Simulation summary

Within r²SCAN+rVV10, triclinic HgVO₃ (P1̄) is found to have a theoretical smallest valence-to-conduction band gap at the same k-point of 2.344 eV.
Within HSE06, an orthorhombic In₄GaAs₂Sb₃(100) slab (Imm2) (6.7 Å film) is found to have a theoretical smallest valence-to-conduction band gap at the same k-point of 1.046 eV.
a rhombohedral NaAgF₂(010) slab (R3̄m) (9.8 Å film) was studied in HISS+SOC, where its theoretical smallest valence-to-conduction band gap at the same k-point equals 4.286 eV.
Within BEEF-vdW, tetragonal NaMg₂InSe₄ (I4̄2m) is found to have a theoretical smallest valence-to-conduction band gap at the same k-point of 2.125 eV.
Within HSE12s, a monoclinic InPS₂Se₂(100) slab (C2) (5.9 Å film) is found to have a theoretical smallest valence-to-conduction band gap at the same k-point of 2.048 eV.
a tetragonal LaRhAsO(100) slab (P4/nmm) (8.2 Å film) was studied in HSE06 (remark: doubtful), where its theoretical smallest valence-to-conduction band gap at the same k-point equals 0.701 eV.
a triclinic Sr₂CrN₃(001) slab (P1̄) (18.1 Å film) was studied in HISS, where its theoretical smallest valence-to-conduction band gap at the same k-point equals 2.752 eV.
Within PBEsol, tetragonal beryllium hydride (I4̄2d) is found to have a theoretical smallest valence-to-conduction band gap at the same k-point of 5.222 eV.
The (010) surface of Y2ScAlO6 (P21/c) (11.1 Å film) was studied in PBEsol, where its theoretical smallest valence-to-conduction band gap at the same k-point equals 3.635 eV.
Within rVV10, a sheet of Ga4Se3S (C2/m) (3 layers) is found to have a theoretical smallest valence-to-conduction band gap at the same k-point of 1.022 eV.
a monoclinic Cd₃Zn₂S₃Te₂(010) slab (Cm) (6.3 Å film) was studied in HISS, where its theoretical smallest valence-to-conduction band gap at the same k-point equals 3.043 eV.
Within rev-vdW-DF2, monoclinic BaScAuTe₃ (P2₁/m) (remark: doubtful: the gap is so narrow that the bands may be crossed or inverted) is found to have a theoretical smallest valence-to-conduction band gap at the same k-point of 0.214 eV.